crystal  space group  case  functional  remark  result
TaRuCoAl  Pmmm  -  HSE06 hybrid DFT  -  density of states within about 0.2 eV of the Fermi level 0.303 states/eV per atom; spin polarisation near the Fermi level 80.36 %; largest spin moment on one atom 1.583 μB
Sn3PbO  #63  -  DFT (PBEsol)  -  density of states within about 0.2 eV of the Fermi level 0.435 states/eV per atom
Ta4RhFe3  #123  -  DFT (PBEsol)  -  density of states within about 0.2 eV of the Fermi level 0.902 states/eV per atom; spin polarisation near the Fermi level 37.90 %; shear modulus (Hill average) 56.02 GPa; Young's modulus (Hill average) 155.9 GPa; elastic constant C11 313.1 GPa; elastic constant C12 183.1 GPa
delta-Pd2Al3  -  shear strain of +1.12% between the [0001] and [11-20] directions  r2SCAN meta-GGA  -  density of states within about 0.2 eV of the Fermi level 0.212 states/eV per atom; energy relative to the unstrained cell 0.435 meV/atom; shear stress 0.785 GPa
CoAl3  #194  uniaxially strained by +0.75% along [0001]  r2SCAN meta-GGA  -  density of states within about 0.2 eV of the Fermi level 0.179 states/eV per atom; energy relative to the unstrained cell 0.708 meV/atom; uniaxial stress, positive in tension 2.176 GPa
Ti4Ag3  #139  -  WC  -  density of states within about 0.2 eV of the Fermi level 0.597 states/eV per atom
MgLa2CrO6  R-3  +1.6% biaxial strain in the (0001) plane  revTPSS  -  density of states within about 0.2 eV of the Fermi level 0.515 states/eV per atom; spin polarisation near the Fermi level 100 %; largest spin moment on one atom 1.936 μB; energy relative to the unstrained cell 5.694 meV/atom; mean in-plane stress, positive in tension 5.008 GPa
A15 Ta3Au  #223  -3% biaxial (111) strain at constant perpendicular cell length  DFT-LDA  -  density of states within about 0.2 eV of the Fermi level 1.374 states/eV per atom
WMn2Ge  P4/mmm  +2.25% biaxial strain in the (001) plane  r2SCAN meta-GGA  -  density of states within about 0.2 eV of the Fermi level 0.329 states/eV per atom; mean Fermi velocity 3.931 10⁵ m/s; energy relative to the unstrained cell 18.26 meV/atom; mean in-plane stress, positive in tension 10.18 GPa
antimony  #166  -  MGGAC  -  density of states within about 0.2 eV of the Fermi level 0.153 states/eV per atom
Rh4Ni3  #8  -  r2SCAN meta-GGA  -  density of states within about 0.2 eV of the Fermi level 1.172 states/eV per atom; spin polarisation near the Fermi level -18.09 %; largest spin moment on one atom 0.862 μB
In4Cd3  #166  at 3 GPa  DFT (PBEsol)  doubtful  density of states within about 0.2 eV of the Fermi level 0.397 states/eV per atom
V6MoFe  #123  (001) biaxial strain, ε = +0.8%  r2SCAN meta-GGA  -  density of states within about 0.2 eV of the Fermi level 1.003 states/eV per atom; energy relative to the unstrained cell 2.081 meV/atom; mean in-plane stress, positive in tension 2.878 GPa
TiMoNiRu5  Pmm2  -  DFT (PBEsol)  -  density of states within about 0.2 eV of the Fermi level 0.875 states/eV per atom
cubic perovskite LaCuO3  -  -  DFT (PBEsol)  -  density of states within about 0.2 eV of the Fermi level 0.225 states/eV per atom; shear modulus (Hill average) 91.82 GPa; Young's modulus (Hill average) 237.8 GPa; elastic constant C11 341.6 GPa; elastic constant C12 119.0 GPa; elastic constant C44 80.71 GPa
W3VCrN5  #160  -  DFT (PBEsol)  not the ground state  density of states within about 0.2 eV of the Fermi level 0.584 states/eV per atom; spin polarisation near the Fermi level 15.26 %; largest spin moment on one atom 2.369 μB
Ta7Ni  #229  -  r2SCAN meta-GGA  -  density of states within about 0.2 eV of the Fermi level 1.030 states/eV per atom; shear modulus (Hill average) 51.56 GPa; Young's modulus (Hill average) 142.6 GPa; elastic constant C11 279.4 GPa; elastic constant C12 165.0 GPa; elastic constant C44 48.11 GPa
Hf3Zr3CoBi2  #189  -  r2SCAN meta-GGA  -  density of states within about 0.2 eV of the Fermi level 0.670 states/eV per atom
In3S4  #65  -  HSE06 hybrid DFT  -  density of states within about 0.2 eV of the Fermi level 0.116 states/eV per atom
Mg3VRh4  R-3m  -  r2SCAN meta-GGA  -  density of states within about 0.2 eV of the Fermi level 0.436 states/eV per atom
NbMo4PtAl2  #6  -  r2SCAN+SOC  -  density of states within about 0.2 eV of the Fermi level 0.592 states/eV per atom
VMoFe  #129  at the lattice parameters of VCrFe  LAK  doubtful  density of states within about 0.2 eV of the Fermi level 0.441 states/eV per atom; spin polarisation near the Fermi level -13.70 %; largest spin moment on one atom 2.670 μB
Li2CaAg2As2  #166  uniaxially strained by -0.75% along [0001]  DFT (PBEsol)  -  density of states within about 0.2 eV of the Fermi level 0.129 states/eV per atom; energy relative to the unstrained cell 0.288 meV/atom; uniaxial stress, positive in tension -0.625 GPa
Ta4Mo3W  #123  -  r2SCAN meta-GGA  -  density of states within about 0.2 eV of the Fermi level 0.696 states/eV per atom